the gas-phase reaction SbH → Sb + H was studied in a collision-limit estimate on ωB97M(2)//PBE0-D3(BJ) (remark: not checked against measurements), where its log10 of an upper bound on the high-pressure rate constant in s⁻¹ (200 °C) equals -11.8, its log10 of an upper bound on the high-pressure rate constant in s⁻¹ (300 °C) equals -7.2 and its log10 of an upper bound on the high-pressure rate constant in s⁻¹ (400 °C) equals -3.9.
the gas-phase reaction Ge(OiPr)2 → Ge(OiPr) + OiPr was studied in a collision-limit estimate on ωB97M(2)//PBE0-D3(BJ) (remark: not checked against measurements), where its log10 of an upper bound on the high-pressure rate constant in s⁻¹ (200 °C) equals -24.5, its log10 of an upper bound on the high-pressure rate constant in s⁻¹ (300 °C) equals -16.8 and its log10 of an upper bound on the high-pressure rate constant in s⁻¹ (400 °C) equals -11.3.
the gas-phase reaction HfCl(NMe2)3 → HfCl(NMe2)2 + NMe2 was studied in a collision-limit estimate on ωB97M(2)//PBE0-D3(BJ) (remark: not checked against measurements), where its log10 of an upper bound on the high-pressure rate constant in s⁻¹ (200 °C) equals -24.9, its log10 of an upper bound on the high-pressure rate constant in s⁻¹ (300 °C) equals -17.1 and its log10 of an upper bound on the high-pressure rate constant in s⁻¹ (400 °C) equals -11.5.
Within a collision-limit estimate on ωB97M-V//PBE0-D3(BJ), the gas-phase reaction RhCp(C2H4)(CO) → RhCp(C2H4) + CO (remark: not checked against measurements) is found to have a log10 of an upper bound on the high-pressure rate constant in s⁻¹ (200 °C) of -2.9, a log10 of an upper bound on the high-pressure rate constant in s⁻¹ (300 °C) of 0.7 and a log10 of an upper bound on the high-pressure rate constant in s⁻¹ (400 °C) of 3.3.
Within a collision-limit estimate on ωB97M-V//PBE0-D3(BJ), the gas-phase reaction FeCl2 → FeCl + Cl (remark: not checked against measurements; unsure, as CCSD(T) disagrees; spin-contaminated; a ground state's spin is unsure) is found to have a log10 of an upper bound on the high-pressure rate constant in s⁻¹ (200 °C) of -33.7, a log10 of an upper bound on the high-pressure rate constant in s⁻¹ (300 °C) of -24.9 and a log10 of an upper bound on the high-pressure rate constant in s⁻¹ (400 °C) of -18.8.
Within a collision-limit estimate on r²SCAN-D4//PBE0-D3(BJ), the gas-phase reaction PMe2(NEtMe) → PMe2 + NEtMe (remark: not checked against measurements) is found to have a log10 of an upper bound on the high-pressure rate constant in s⁻¹ (200 °C) of -8.2, a log10 of an upper bound on the high-pressure rate constant in s⁻¹ (300 °C) of -3.3 and a log10 of an upper bound on the high-pressure rate constant in s⁻¹ (400 °C) of 0.1.
Within a collision-limit estimate on r²SCAN-D4//PBE0-D3(BJ), the gas-phase reaction SnMe3(OiPr) → SnMe3 + OiPr (remark: not checked against measurements) is found to have a log10 of an upper bound on the high-pressure rate constant in s⁻¹ (200 °C) of -16.8, a log10 of an upper bound on the high-pressure rate constant in s⁻¹ (300 °C) of -10.5 and a log10 of an upper bound on the high-pressure rate constant in s⁻¹ (400 °C) of -6.1.
the gas-phase reaction ZnMeEt → ZnEt + Me was studied in a collision-limit estimate on PBE0-D3(BJ) (remark: not checked against measurements), where its log10 of an upper bound on the high-pressure rate constant in s⁻¹ (200 °C) equals -14.3, its log10 of an upper bound on the high-pressure rate constant in s⁻¹ (300 °C) equals -8.7 and its log10 of an upper bound on the high-pressure rate constant in s⁻¹ (400 °C) equals -4.7.
Within a collision-limit estimate on r²SCAN-D4//PBE0-D3(BJ), the gas-phase reaction BiMe2(tBu) → BiMe2 + tBu (remark: not checked against measurements) is found to have a log10 of an upper bound on the high-pressure rate constant in s⁻¹ (200 °C) of 2.7, a log10 of an upper bound on the high-pressure rate constant in s⁻¹ (300 °C) of 5.6 and a log10 of an upper bound on the high-pressure rate constant in s⁻¹ (400 °C) of 7.7.
Within a collision-limit estimate on ωB97M-V//PBE0-D3(BJ), the gas-phase reaction GeHBr3 → GeBr3 + H (remark: not checked against measurements) is found to have a log10 of an upper bound on the high-pressure rate constant in s⁻¹ (200 °C) of -17.4, a log10 of an upper bound on the high-pressure rate constant in s⁻¹ (300 °C) of -11.4 and a log10 of an upper bound on the high-pressure rate constant in s⁻¹ (400 °C) of -7.2.
the gas-phase reaction P(OH)2 → P(OH) + OH was studied in a collision-limit estimate on PBE0-D3(BJ) (remark: not checked against measurements), where its log10 of an upper bound on the high-pressure rate constant in s⁻¹ (200 °C) equals -26.1, its log10 of an upper bound on the high-pressure rate constant in s⁻¹ (300 °C) equals -18.6 and its log10 of an upper bound on the high-pressure rate constant in s⁻¹ (400 °C) equals -13.3.
the gas-phase reaction In(NH2)2(NMe2) → In(NH2)2 + NMe2 was studied in a collision-limit estimate on r²SCAN-D4//PBE0-D3(BJ) (remark: not checked against measurements), where its log10 of an upper bound on the high-pressure rate constant in s⁻¹ (200 °C) equals -3.3, its log10 of an upper bound on the high-pressure rate constant in s⁻¹ (300 °C) equals 0.7 and its log10 of an upper bound on the high-pressure rate constant in s⁻¹ (400 °C) equals 3.4.
Within a collision-limit estimate on ωB97M(2)//PBE0-D3(BJ), the gas-phase reaction NbF5(NMe3) → NbF5 + NMe3 (remark: not checked against measurements) is found to have a log10 of an upper bound on the high-pressure rate constant in s⁻¹ (200 °C) of 3.6, a log10 of an upper bound on the high-pressure rate constant in s⁻¹ (300 °C) of 6.1 and a log10 of an upper bound on the high-pressure rate constant in s⁻¹ (400 °C) of 7.8.
Within a collision-limit estimate on r²SCAN-D4//PBE0-D3(BJ), the gas-phase reaction MoOF3 → MoF3 + O (remark: not checked against measurements) is found to have a log10 of an upper bound on the high-pressure rate constant in s⁻¹ (200 °C) of -50.6, a log10 of an upper bound on the high-pressure rate constant in s⁻¹ (300 °C) of -38.9 and a log10 of an upper bound on the high-pressure rate constant in s⁻¹ (400 °C) of -30.6.
the gas-phase reaction Zn(allyl)Me → ZnMe + allyl was studied in a collision-limit estimate on ωB97M-V//PBE0-D3(BJ) (remark: not checked against measurements), where its log10 of an upper bound on the high-pressure rate constant in s⁻¹ (200 °C) equals -9.0, its log10 of an upper bound on the high-pressure rate constant in s⁻¹ (300 °C) equals -4.4 and its log10 of an upper bound on the high-pressure rate constant in s⁻¹ (400 °C) equals -1.1.
the gas-phase reaction SiMe3(OEt) → SiMe3 + OEt was studied in a collision-limit estimate on ωB97M-V//PBE0-D3(BJ) (remark: not checked against measurements), where its log10 of an upper bound on the high-pressure rate constant in s⁻¹ (200 °C) equals -34.7, its log10 of an upper bound on the high-pressure rate constant in s⁻¹ (300 °C) equals -25.2 and its log10 of an upper bound on the high-pressure rate constant in s⁻¹ (400 °C) equals -18.5.
Within a collision-limit estimate on r²SCAN-D4//PBE0-D3(BJ), the gas-phase reaction GaMe2(dmae) → GaMe2 + dmae (dmae: 2-dimethylaminoethoxo) (remark: not checked against measurements) is found to have a log10 of an upper bound on the high-pressure rate constant in s⁻¹ (200 °C) of -25.4, a log10 of an upper bound on the high-pressure rate constant in s⁻¹ (300 °C) of -17.4 and a log10 of an upper bound on the high-pressure rate constant in s⁻¹ (400 °C) of -11.8.
the gas-phase reaction PEtCl2 → PCl2 + Et was studied in a collision-limit estimate on PBE0-D3(BJ) (remark: not checked against measurements), where its log10 of an upper bound on the high-pressure rate constant in s⁻¹ (200 °C) equals -10.4, its log10 of an upper bound on the high-pressure rate constant in s⁻¹ (300 °C) equals -5.1 and its log10 of an upper bound on the high-pressure rate constant in s⁻¹ (400 °C) equals -1.4.
Within a collision-limit estimate on CCSD(T)//PBE0-D3(BJ), the gas-phase reaction InH2(NCO) → InH2 + NCO (remark: not checked against measurements) is found to have a log10 of an upper bound on the high-pressure rate constant in s⁻¹ (200 °C) of -26.3, a log10 of an upper bound on the high-pressure rate constant in s⁻¹ (300 °C) of -18.7 and a log10 of an upper bound on the high-pressure rate constant in s⁻¹ (400 °C) of -13.3.
the gas-phase reaction AlMe2(SiCl3) → AlMe2 + SiCl3 was studied in a collision-limit estimate on PBE0-D3(BJ) (remark: not checked against measurements), where its log10 of an upper bound on the high-pressure rate constant in s⁻¹ (200 °C) equals -14.9, its log10 of an upper bound on the high-pressure rate constant in s⁻¹ (300 °C) equals -9.1 and its log10 of an upper bound on the high-pressure rate constant in s⁻¹ (400 °C) equals -5.1.
Within a collision-limit estimate on ωB97M-V//PBE0-D3(BJ), the gas-phase reaction CoCp(CO)(NMe3) → CoCp(NMe3) + CO (remark: not checked against measurements; a ground state's spin is unsure) is found to have a log10 of an upper bound on the high-pressure rate constant in s⁻¹ (200 °C) of 6.5, a log10 of an upper bound on the high-pressure rate constant in s⁻¹ (300 °C) of 8.5 and a log10 of an upper bound on the high-pressure rate constant in s⁻¹ (400 °C) of 9.8.
Within a collision-limit estimate on CCSD(T)//PBE0-D3(BJ), the gas-phase reaction [Zn(SH)2]2 → 2 Zn(SH)2 (remark: not checked against measurements) is found to have a log10 of an upper bound on the high-pressure rate constant in s⁻¹ (200 °C) of 7.4, a log10 of an upper bound on the high-pressure rate constant in s⁻¹ (300 °C) of 9.3 and a log10 of an upper bound on the high-pressure rate constant in s⁻¹ (400 °C) of 10.7.
the gas-phase reaction Ag(hfac) → Ag + hfac (hfac: hexafluoroacetylacetonato) was studied in a collision-limit estimate on ωB97M(2)//PBE0-D3(BJ) (remark: not checked against measurements), where its log10 of an upper bound on the high-pressure rate constant in s⁻¹ (200 °C) equals -14.6, its log10 of an upper bound on the high-pressure rate constant in s⁻¹ (300 °C) equals -9.0 and its log10 of an upper bound on the high-pressure rate constant in s⁻¹ (400 °C) equals -5.1.
Within a collision-limit estimate on CCSD(T)//PBE0-D3(BJ), the gas-phase reaction [IrCl(PF3)2]2 → 2 IrCl(PF3)2 (remark: not checked against measurements) is found to have a log10 of an upper bound on the high-pressure rate constant in s⁻¹ (200 °C) of -3.6, a log10 of an upper bound on the high-pressure rate constant in s⁻¹ (300 °C) of 0.5 and a log10 of an upper bound on the high-pressure rate constant in s⁻¹ (400 °C) of 3.3.